Simulation summary

Q: What does HSE06 give for C₁₀H₁₁N₃O₂ (P1̄, #2)?
A: The calculated band-gap energy is 2.54 eV.

Task: estimate the HSE06 result for K4AtBr3 (Cmmm).
Answer: calculated band-gap energy 4.44 eV

Q: What does HSE06 give for tavorite-type vanadium fluorophosphate?
A: The calculated band-gap energy is 2.85 eV.

Task: estimate the HSE06 result for ZnNiSnF₆ (P312, #149).
Answer: calculated band-gap energy 4.78 eV

Task: estimate the HSE06 result for Li₂TiV₂S₆ (C2/m, #12).
Answer: calculated band-gap energy 0.88 eV

Q: What does r2SCAN give for CaLaCu₄ (Immm, #71)?
A: The calculated band-gap energy is 0.00 eV.

Q: What does r2SCAN give for Sc₂FeRu₅B₂ (P4/mbm, #127)?
A: The calculated band-gap energy is 0.00 eV.

Task: estimate the HSE06 result for FrSb2 (C2/m).
Answer: calculated band-gap energy 0.97 eV